crystal, space group, functional, result, lab value
chalcopyrite GaCuSe2, I-42d, PBE0, band gap by PBE0 2.01 eV, band gap 1.7 eV (chalcopyrite)
Pd2Cu2Au5In3, P4/mmm, r²SCAN, volume 16.9 Å³/atom, -
Pb7NbS2, P-6m2, r2SCAN+rVV10, calculated band gap 0.00 eV, -
K2PdC2, P-3m1, r²SCAN, density 2.91 g/cm³; energy above competing phases -25 meV/atom; cohesive energy 4.27 eV/atom, -
Al(NO3)(SeO3)·6H2O, R3, r2SCAN+rVV10, density 2.20 g/cm³; energy above competing phases 39 meV/atom; cohesive energy 3.86 eV/atom, -
AlCuNi5Mn, Immm, r²SCAN, net moment 0.66 μB/atom, -
Pa2Ir2In, P4/mbm, r²SCAN, energy of formation -0.88 eV/atom, -
RuDyB4, Cmmm, GGA-PBE, bulk modulus 227 GPa, -
Fe2GeO5, P1, r2SCAN+U, "gain of a non-collinear order over the lowest collinear one 0.0 meV per magnetic atom; gain of a non-collinear order with the crystal held 0.0 meV per magnetic atom; gain of a non-coplanar order over the lowest flat or collinear one 0.0 meV per magnetic atom; gain of the lowest order found, collinear or not, over the try's own 0.0 meV per magnetic atom; net moment per magnetic atom with spins free to turn 2.50 μB; magnetisation with spins free to turn 0.72 T", -
CaRe2Ge2, I4/mmm, r²SCAN, density 10.19 g/cm³; energy above competing phases 221 meV/atom; cohesive energy 5.10 eV/atom; states at Fermi level 0.65 per eV per atom, -
TcCr2NiO6, R3, r2SCAN+U, shear modulus 103 GPa; Young's modulus 267 GPa, -
CuBi2PbO5, P-1, r²SCAN, largest atomic moment 0.62 μB; magnetisation 0.00 T; lead of parallel spins over the best other order -9.6 meV per magnetic atom, -